DFT results

## H-covered Si(001)-2×1, with its top layer of Ge, reaction H* + H* → H2(g) (recombinative desorption; both atoms leave one Ge atom) with both atoms from the first of two neighbouring top atoms that aren't dimerised (GeH-H and GeH-H), surface supercell of 2.36 nm²
r2SCAN+rVV10 results
remark: this method missed its lab check on barriers
activation energy Ea: 1.67 eV
reverse activation energy from the adsorbed products: 0.51 eV

## amorphous HfO2 with 6.7 OH per nm², reaction O-H* + RuCpEt(CO)2 → O-RuEt(CO)2* + CpH (RuCpEt(CO)2 = dicarbonyl(cyclopentadienyl)(ethyl)ruthenium), 1.19 nm² cell
rev-vdW-DF2//r2SCAN+rVV10 results
remark: r2SCAN+rVV10 missed its lab check on barriers; a higher saddle may lie on the way; one patch of a glass that a learned potential made
activation barrier relative to the adsorbed state: 1.40 eV
transition-state energy relative to the separated reactants: 0.55 eV

## Cu₂O(100) model of the Cu native oxide, with 5.6 bridging OH sites per nm², reaction [C6H6N]* + MoCl5 → Cl* + [C6H6N]MoCl4 at a full inhibitor layer of aniline (bound by aniline + OH* → C6H6N* + H2O; 4.2 per nm²), less one molecule per cell,, supercell area of 1.43 nm²
HSE06-D3(BJ)//r2SCAN+rVV10 results
remark: not checked against measurements; a structure isn't fully relaxed; from a constrained structure, not a true saddle; its electronic state is in doubt; the adsorbed precursor is ionized, so this holds only at about one per cell
activation barrier relative to the adsorbed state: 1.91 eV

## Si(100)-(2×1), with one H on each dimer atom, reaction Si-H* + SiMe3(NMe2) → Si-NMe2* + SiHMe3 (ligand's swap with surface hydrogen), 1.18 nm² cell
HSE06-D3(BJ)//r2SCAN+rVV10 results
remark: not checked against measurements
Ea from the adsorbed state: 1.52 eV
transition-state energy relative to the separated reactants: 0.96 eV
reverse activation energy from the adsorbed products: 1.43 eV
overall energy barrier including desorption (largest rise from any state to a later one): 1.52 eV

## clean TiN(100), reaction MoCl5 → MoCl4* + Cl* at a full inhibitor layer of acetylacetone (enol) (bound by Hacac → C5H7O2* + ½ H2; 3.4 per nm²), supercell area of 1.78 nm²
optB88-vdW//r2SCAN+rVV10 results
remark: not checked against measurements; the adsorbed precursor is ionized, so this holds only at about one per cell
activation barrier relative to the adsorbed state: 1.36 eV

## α-cristobalite SiO₂(101) with single silanols (one OH per surface Si) at 4.9 per nm², reaction O-H* + Sb(OEt)3 → O-Sb(OEt)2* + EtOH (first ligand exchange), surface supercell of 1.63 nm²
HSE06-D3(BJ)//r2SCAN+rVV10 results
remark: r2SCAN+rVV10 missed its lab check on barriers; a lower path may exist
Ea from the adsorbed state: 0.60 eV
transition-state energy relative to the separated reactants: -0.74 eV
reverse activation energy from the adsorbed products: 0.94 eV
overall energy barrier including desorption (largest rise from any state to a later one): 0.80 eV

## Ge(100)-(2×1), with one H on each dimer atom, reaction Ge-H* + SnCl4 → Ge-Cl* + SnHCl3, 1.28 nm² cell
r2SCAN+rVV10 results
remark: this method missed its lab check on barriers
activation barrier relative to the adsorbed state: 0.88 eV
transition-state energy relative to the separated reactants: 0.43 eV

## a-AlN, reaction Al-N + NH3 → Al-NH2 + H-N of one molecule with one Al-N bond, at one representative 1.84 Å Al–N bond, attacked Al coordinated by 4 N, leaving N by 4 Al at 85°, 126° and 129° to that bond
r2SCAN+rVV10 results
remark: barely checked against measurements; a learned potential made the glass; other bonds change too; probably about 0.2 eV too low, to judge by coupled cluster on molecules; the search is unsure in glasses with a metal; the attacked bond doesn't fully break
activation energy relative to the molecule's lowest-energy state next to the bond: 0.74 eV

## (0001)-oriented β-Si₃N₄ covered by NH₂ and NH species at respective areal densities of 6.0 and 6.0 per nm², etch step (*N)2(*NH)SnF + H2O(g) → (*N)2SnF(OH)···*NH2 (H2O adding across the Sn-N back bond (to *NH); Sn in place of the reacting Si atom), in-plane cell area of 1.50 nm²
HSE06-D3(BJ)//r2SCAN+rVV10 with a ωB97M-V cluster correction results
remark: r2SCAN+rVV10 missed its lab check on barriers
Ea (from the adsorbed state): 0.72 eV
transition-state energy relative to the separated reactants: 0.25 eV
backward activation energy Ea,b: 1.05 eV
effective activation energy Ea,eff (greatest rise from any state to any later state): 0.72 eV

## clean (110) facet of Mo, reaction [C4H9O3P]H* + MoOCl4 → [C4H9O3P]MoOCl3* + HCl at a full inhibitor layer of butylphosphonic acid (bound by BuPO3H2 → PC4H10O3* + ½ H2; 5.9 per nm²), supercell area of 1.54 nm²
r2SCAN+rVV10 results
remark: not checked against measurements; from a constrained structure, not a true saddle; its electronic state is in doubt; the adsorbed precursor is ionized, so this holds only at about one per cell
activation barrier relative to the adsorbed state: 5.17 eV

## bare C54-TiSi2(001), reaction Ru(dmpd)2 → C14H21Ru* + H* (by C-H scission; Ru(dmpd)2 = bis(2,4-dimethylpentadienyl)ruthenium), 1.57 nm² cell
r2SCAN+rVV10 results
remark: this method missed its lab check on barriers; a higher saddle may lie on the way; crowded by its periodic images; includes a rearrangement of the surface; other bonds change too; the adsorbed molecule has a nearly broken bond; the slab has a lower form
activation barrier relative to the adsorbed state: 1.31 eV

## clean (111) facet of Cu, reaction HfCp(OMe)3 → Hf(C5H5)(OMe)2* + OMe* (HfCp(OMe)3 = (cyclopentadienyl)trimethoxohafnium), supercell area of 0.88 nm²
rev-vdW-DF2//r2SCAN+rVV10 results
remark: r2SCAN+rVV10 missed its lab check on barriers; crowded by its periodic images
activation barrier relative to the adsorbed state: 0.65 eV
transition-state energy relative to the separated reactants: -0.17 eV

## ruthenium (0001) surface with a quarter monolayer of oxygen adsorbed at hcp sites in a (2×2) pattern, reaction Ru(EtCp)2 → Ru(EtCp)* + EtCp* (dissociative adsorption), surface supercell of 1.01 nm²
rev-vdW-DF2//r2SCAN+rVV10 results
remark: r2SCAN+rVV10 missed its lab check on barriers
Ea from the adsorbed state: 1.07 eV
transition-state energy relative to the separated reactants: -0.18 eV
ΔE‡_rev: 0.88 eV
ΔE‡_overall, largest rise from any state to a subsequent one: 1.07 eV

## stepped 4H-SiC(0001) surface with bilayer steps, H-terminated except at the reaction site, reaction B(CH3)3(g) → B(CH3)2* + CH3* (dissociative adsorption; B(CH3)2 goes to the C atom and CH3 to the Si atom) at an atom of a step's edge and a top atom bonded to it (bare C and bare Si), surface supercell of 2.62 nm²
rev-vdW-DF2//r2SCAN+rVV10 results
remark: r2SCAN+rVV10 missed its lab check on barriers
Ea from the adsorbed state: 0.10 eV
transition-state energy relative to the separated reactants: -0.35 eV
ΔE‡_rev: 1.98 eV
ΔE‡_overall, largest rise from any state to a subsequent one: 0.10 eV

## hydroxylated bixbyite In2O3(111), with 3.4 bridging OH per nm², reaction O-InMe2* + H2O → O-InMe(OH)* + CH4 (co-reactant's ligand exchange; following O-H* + InMe3 → O-InMe2* + CH4; the grafted In is bonded to one O and one OH of the surface), 1.78 nm² cell
HSE06-D3(BJ)//r2SCAN+rVV10 results
remark: r2SCAN+rVV10 missed its lab check on barriers; a higher saddle may lie on the way; the barrier may be largely the molecule's release from another site
Ea from the adsorbed state: 1.61 eV
transition-state energy relative to the separated reactants: 0.56 eV
reverse activation energy from the adsorbed products: 1.63 eV

## otherwise pristine Si(001)-2×1 surface except for one Sn atom located just underneath the site, reaction H* + H* → H2(g) (recombinative desorption) at neighbouring atoms of two dimers in one row (Si-H and Si-H), surface supercell of 2.36 nm²
rev-vdW-DF2//r2SCAN+rVV10 results
remark: r2SCAN+rVV10 missed its lab check on barriers
activation energy Ea: 1.60 eV
reverse activation energy from the adsorbed products: 0.30 eV

## hydroxylated m-ZrO₂(1̄11), bridging OH coverage 4.5 nm⁻², reaction Ru(dmbd)(CO)3 → RuC9H10O3* (in which its C bonds to the surface's O; Ru(dmbd)(CO)3 = tricarbonyl(2,3-dimethylbutadiene)ruthenium), supercell area of 1.33 nm²
optB88-vdW//r2SCAN+rVV10 results
remark: r2SCAN+rVV10 missed its lab check on barriers
activation barrier relative to the adsorbed state: 0.97 eV
transition-state energy relative to the separated reactants: -0.03 eV

## fluorinated α-Al2O3(0001), with 15.3 F per nm², ligand transfer F* + HI → I* + HF, which hands I to a top Al atom (originally bonded to 3 O and 3 F), 1.37 nm² cell
HSE06-D3(BJ)//r2SCAN+rVV10 results
remark: r2SCAN+rVV10 missed its lab check on barriers; a lower path may exist
Ea from the adsorbed state: 3.54 eV
transition-state energy relative to the separated reactants: 3.30 eV
reverse reaction barrier with an intermediate as the initial state: 1.94 eV
overall barrier including desorption (largest rise from any state to a later one): 3.54 eV

## hydrogenated amorphous Si network (H₁₂Si₁₀₈) in which 10% of the atoms are H, reaction Si-H + H2 → Si-H + H2 of one molecule with one Si-H bond, at one 1.5 Å bond picked for a low transition state, with the attacked Si bonded to 1 H and 3 Si, and the leaving H to 1 Si
rev-vdW-DF2 on r2SCAN+rVV10 geometries results
remark: barely checked against measurements; a learned potential made the glass; other bonds change too; probably about 0.2 eV too low, to judge by coupled cluster on molecules; the highest of 2 saddles; a higher saddle may lie on the way
activation energy relative to the molecule's lowest-energy state next to the bond: 0.66 eV

## alpha-AlF₃ (011̄2) slab with one surplus AlF₃ formula unit on the surface, ligand transfer F* + SiHCl(CH3)2 → H* + SiFCl(CH3)2, which hands H to the added Al atom (originally bonded to 5 F), cell area 1.92 nm²
rev-vdW-DF2//r2SCAN+rVV10 results
remark: r2SCAN+rVV10 missed its lab check on barriers; a lower path may exist; the barrier may be largely the molecule's release from another site
Ea from the adsorbed state: 1.86 eV
transition-state energy relative to the separated reactants: 0.95 eV
reverse activation energy from the adsorbed products: 1.85 eV
overall barrier including desorption (largest rise from any state to a later one): 1.86 eV

## clean (110) facet of W, reaction [C2H3O2]* + WCl5 → Cl* + [C2H3O2]WCl4* at a full inhibitor layer of acetic acid (bound by AcOH → C2H3O2* + ½ H2; 7.4 per nm²), supercell area of 1.48 nm²
r2SCAN+rVV10 results
remark: not checked against measurements; from a constrained structure, not a true saddle; the adsorbed precursor is ionized, so this holds only at about one per cell
activation barrier relative to the adsorbed state: 4.00 eV

## bare Rh(111), reaction Cu(acac)2 → Cu(acac)* + acac* (dissociative adsorption), 0.99 nm² cell
RPBE//r2SCAN+rVV10 results
remark: r2SCAN+rVV10 missed its lab check on barriers; a higher saddle may lie on the way; crowded by its periodic images; its electronic state is in doubt; r2SCAN+rVV10's magnetism here may be an artefact; the saddle covers only a later part of the step
activation energy relative to the initial point of the path: 0.18 eV
transition-state energy relative to the separated reactants: 1.32 eV
ΔE‡_rev: 0.62 eV
ΔE‡_overall, largest rise from any state to a subsequent one: 1.32 eV

## Al(111) with a terrace F coverage of 3.6 nm⁻², etch step *AlF + *F → AlF2(g) (the Al is an adatom, and takes F from the terrace), cell area 1.10 nm²
RPBE//r2SCAN+rVV10 results
remark: not checked against measurements; a lower path may exist; the saddle may be that of another motion
energy barrier: 0.04 eV
reverse activation energy from the adsorbed products: 0.62 eV

## P-doped silica glass (PSG, atomic P/Si = 1/8, Si₃₂P₄O₇₄ supercell), reaction P-O + H2O → P-OH + H-O of one molecule with one P-O bond, one typical scissile bond of 1.54 Å, first coordination shell of the attacked P: 4 O, of the leaving O: 1 P and 1 Si subtending 157°
rev-vdW-DF2 on r2SCAN+rVV10 geometries results
remark: barely checked against measurements; the glass is a bond-switching model; other bonds change too; probably about 0.2 eV too low, to judge by coupled cluster on molecules; the highest of 2 saddles; the H passes by way of another atom; includes the molecule's move from another atom, where it may react more easily; a higher saddle may lie on the way
activation energy relative to the molecule's lowest-energy state next to the bond: 0.81 eV

## hydroxylated hexagonal-phase La₂O₃ (0001) (OH coverage = 10.0 nm⁻²), reaction O-H* + Hf(NMe2)4 → O-Hf(NMe2)3* + HNMe2 (first ligand exchange), surface supercell of 1.20 nm²
rev-vdW-DF2//r2SCAN+rVV10 results
remark: r2SCAN+rVV10 missed its lab check on barriers
Ea from the adsorbed state: 0.13 eV
transition-state energy relative to the separated reactants: -1.32 eV
reverse activation energy from the adsorbed products: 0.38 eV
overall energy barrier including desorption (largest rise from any state to a later one): 0.47 eV